Compound  Symmetry  Case  Functional  Result
KAuO  I4/mmm, tetragonal  -  HSE  theoretical energy band gap 2.77 eV
GaAl<sub>35</sub>As<sub>18</sub>P<sub>18</sub>  Pm, monoclinic  -  r2SCANh  mass density 3.12 g cm⁻³; energy above the convex hull of competing phases 9 meV per atom
Nb<sub>2</sub>PdTe<sub>6</sub>  P-31m, trigonal  (0001) surface plane  r2SCAN+rVV10  work function φ 4.69 eV
Ti<sub>3</sub>NiSi<sub>3</sub>  C2/m, monoclinic  (10-1) surface plane, ISPIN = 1  r²SCAN  work function φ 3.83 eV
VMoC  P3m1, trigonal  temperature: 1600  PET-MAD, by classical dynamics  mean linear thermal expansion coefficient from 300 to 1600 K by molecular dynamics with a universal interatomic potential 7.6 ppm/°C
YZrF<sub>7</sub>  P2<sub>1</sub>, monoclinic  -  r²SCAN  mass density 3.73 g cm⁻³; energy above the convex hull of competing phases 19 meV per atom; cohesive energy E<sub>c</sub> 6.00 eV per atom
Nb<sub>48</sub>Si<sub>15</sub>Sb  P1, triclinic  -  r²SCAN  mass density 7.56 g cm⁻³; energy above the convex hull of competing phases 26 meV per atom; cohesive energy E<sub>c</sub> 6.42 eV per atom; density of states at the Fermi level 0.61 per eV per atom
Ti<sub>2</sub>NbSi  P4<sub>2</sub>/n, tetragonal  (110) surface plane, slab: large  RPBE  adsorption energy of atomic oxygen at the GGA-RPBE level -2.243 eV
delafossite CuRhO<sub>2</sub>  R-3m, rhombohedral  -  r²SCAN  E<sub>form</sub> -0.80 eV per atom
MnCoP<sub>2</sub>  Pmc2<sub>1</sub>, orthorhombic  -  r²SCAN  E<sub>form</sub> -0.53 eV per atom
KInO  C2/m, monoclinic  -  HSE  theoretical minimum direct energy gap 1.45 eV; theoretical energy gap including spin-orbit interaction 0.93 eV
HfV<sub>2</sub>O<sub>6</sub>  C2/m, monoclinic  -  r2SCAN+U  net spin moment 0.00 μB per atom